[SCAN+rVV10] SnMgO3 [#12] (remark: doubtful: it includes the strain energy of another functional's geometry): energy of formation = -2.3 eV per atom
[PET-OMAD-S (machine-learned potential)] InMg2NaSe2S2 [#42]: energy of formation = -1.0 eV per atom
[PET-OMAD-S (machine-learned potential)] Pb3SrS4 [#221]: energy of formation = -1.0 eV per atom
[PBEsol] MgTi2Hf [#123]: energy of formation = 0.2 eV per atom
[LDA] PbHgSTe [Pmm2]: energy of formation = -0.2 eV per atom
[MACE-MPA-0 (machine-learned potential)] Sn2Cu2Mg [#12]: energy of formation = 0.0 eV per atom
[TM] Sc2MoB6 [P6/mmm]: energy of formation = -0.9 eV per atom
[r2SCAN] KRbCsSb [#216]: energy of formation = -0.5 eV per atom
[r2SCAN] Hg3ZnTe4 [#160]: energy of formation = -0.3 eV per atom
[PBEsol] HgCdSeTe [#156]: energy of formation = -0.3 eV per atom
[r2SCAN] ZnAuLaCa [#216]: energy of formation = -0.6 eV per atom
[r2SCAN+rVV10] CdMgSi2Sb4 [#82] (remark: doubtful: it includes the strain energy of another functional's geometry): energy of formation = 0.0 eV per atom
[PBEsol] CrGaV2O8 [C2/m]: energy of formation = -2.2 eV per atom
[PET-OMat-S (machine-learned potential)] RhLiAg2H6 [#164]: energy of formation = -0.1 eV per atom
[PBEsol] Nb2GaCrO8 [#12]: energy of formation = -2.3 eV per atom
[RPA@r2SCAN] NaSrN [#107]: energy of formation = 0.2 eV per atom
[vdW-DF-cx] MgBaO2 [#152] (remark: doubtful: it includes the strain energy of another functional's geometry): energy of formation = -2.8 eV per atom
[MACE-MPA-0 (machine-learned potential)] Zn2Co2Si [#164]: energy of formation = -0.2 eV per atom
[PET-MAD-S 1.6 (machine-learned potential)] PtRh3 [#221]: energy of formation = -0.1 eV per atom
[LDA] Pt4W [#87]: energy of formation = -0.3 eV per atom
[HSE06+D3(BJ)] Au4S4I3Br [#1]: energy of formation = -0.2 eV per atom
[LDA] B2CTe [#122]: energy of formation = 0.4 eV per atom
[PBEsol] Zn2Rb2H4ClF [#139]: energy of formation = -0.6 eV per atom
[optB86b-vdW] Ta2Ti2C3 [#12] (remark: doubtful: it includes the strain energy of another functional's geometry): energy of formation = -0.9 eV per atom